amorphous SiO₂ surface bearing 4.1 Si-CH₃ groups per square nanometer, etch step (*O)3Si(CH3) + HF(g) + H2O(g) → (*O)2SiF(CH3) + *OH + H2O(g) (HF breaking the Si-O back bond, with H2O as the proton's relay), Si center with bond distances of 1.61, 1.64 and 1.66 Å to O and 1.84 Å to C before reaction, 1.66 Å bond cleaved, 1.45 nm² simulation cell by HSE06-D3(BJ)//r2SCAN+rVV10 with a CCSD(T) cluster correction (remark: r2SCAN+rVV10 missed its lab check on barriers; may include the release of crowding strain; one patch of a glass that a learned potential made; one site of one small amorphous model) -> activation barrier relative to the adsorbed reactants 1.24 eV, ΔETS vs. isolated reactants 0.25 eV, reverse barrier from the adsorbed products 2.40 eV